Simulation summary

AgK5S3 (P-62m, No. 189) by r2SCAN+rVV10 -> theoretical smallest direct gap 1.611 eV
Ca2O4Sn (Pbam, No. 55), uniaxially strained by -0.5% along [001] by rigid-ion Morse (force field) -> energy relative to the unstrained cell 0.203 meV/atom, uniaxial stress, positive in tension -0.987 GPa